BaHfP2 (P4/nmm) (on the lattice of BaTiP2) was studied in HSE06, where its average DOS within approximately ±0.2 eV of the Fermi level equals 0.053 states/eV per atom.
Within rev-vdW-DF2, cubic PtRuP (No. 216) (+1% (110) biaxial strain) is found to have an average DOS within approximately ±0.2 eV of the Fermi level of 0.354 states/eV per atom and a mean Fermi speed of 8.198 10⁵ m/s.